KAgZrF6 in P312 by SevenNet-l3i5 (machine-learned potential) => elastic constant C44 9.45 GPa, Poisson's ratio (Hill average) 0.335
MoO3-II in P21/m, Cd substituting for Mo, 1 in 8 by rMS-RPBEl => net spin moment of the cell 3.999 μB, largest spin moment on one atom 1.345 μB